At the r²SCAN+U level, CoZnBiO5 in P21/c shows an electrons per atom (filled shells, Co 3d) of 6.8, a band centre from the valence band top (filled shells, Co 3d) of -4.43 eV, an electrons per atom (filled shells, O 2p) of 5.1 and a band centre from the valence band top (filled shells, O 2p) of -2.58 eV.